First-principles data

CsTlWCl6 (space group P312); r2SCAN+U+rVV10; hole mass (in the ab plane): 1.9 m_e
C12H12CoN8O2 (space group P2_1/c); r2SCAN+rVV10; hole mass (along c): 1.9 m_e; hole mass (along b): 4.0 m_e
Tl2CaCeS4 (space group P2/m); r2SCAN+rVV10; hole mass (at 5° from the normal to the ab plane): 0.37 m_e; hole mass (along b): 0.85 m_e; hole mass (at 5° from a): 1.6 m_e
perovskite SrNbO2N; r²SCAN; hole mass (in the ab plane): 2.5 m_e; hole mass (along c): 0.15 m_e
SiH (space group P-3m1); r2SCAN+rVV10; hole mass (in the ab plane): 0.34 m_e; hole mass (along c): 21 m_e
Ag2Hg7P8I6 (space group C2/m); r2SCAN+rVV10; hole mass (at 6° from the normal to the ab plane): 0.36 m_e; hole mass (along b): 1.0 m_e; hole mass (at 6° from a): 2.1 m_e
K5IrO6 (space group C2/m); r²SCAN; hole mass (at 18° from the normal to the ab plane): 14 m_e; hole mass (along b): 30 m_e; hole mass (at 18° from a): 32 m_e
Tl2BeSnSe4 (space group I-4); r2SCAN+rVV10; hole mass (in the ab plane): 0.45 m_e; hole mass (along c): 0.80 m_e
BaAgCuSe2 (space group Cmme); r2SCAN+rVV10; hole mass (along b): 0.41 m_e; hole mass (along a): 0.56 m_e; hole mass (along c): 1.6 m_e
C22H17N (space group C2); r2SCAN+rVV10; hole mass (at 20° from [10−1]): 1.8 m_e; hole mass (at 14° from [101]): 4.9 m_e
Bi2ScGaO6 (space group P21/c); r²SCAN; hole mass (at 3° from the normal to the ab plane): 0.92 m_e; hole mass (along b): 2.0 m_e; hole mass (at 3° from a): 3.9 m_e
NaLiU2S5 (space group I4/m); r²SCAN; hole mass (in the ab plane): 5.0 m_e; hole mass (along c): 26 m_e
Na3CoCr3O8 (space group R-3m); r2SCAN+U; hole mass (in the ab plane): 3.8 m_e; hole mass (along c): 7.8 m_e
C6H18Cl2N18O4Zn (space group P3); r2SCAN+rVV10; hole mass (along c): 2.9 m_e
NiSnSbO6 (space group C2/c); r2SCAN+U; hole mass (at 13° from the normal to the ab plane): 1.7 m_e; hole mass (at 13° from a): 5.0 m_e; hole mass (along b): 15 m_e
Cs2NaAlAs2 (space group Ibam); r2SCAN+rVV10; hole mass (along c): 1.2 m_e; hole mass (along a): 1.8 m_e; hole mass (along b): 19 m_e